Calculations on monoclinic cesium lanthanum copper selenide CsLa<sub>2</sub>CuSe<sub>6</sub> in C2/c, monoclinic (compare: mixture) with LDA yield a volume in LDA of 27.64 Å³ per atom and a formation energy in LDA of -1.304 eV per atom.
With r²SCAN, we obtain for rhombohedral scandium titanium carbide Sc<sub>3</sub>Ti<sub>2</sub>C<sub>5</sub> in R-3m, rhombohedral (without spin polarization) a density of 4.11 g/cm³, a cohesive energy of 6.67 eV/atom and a states at Fermi level of 0.24 per eV per atom.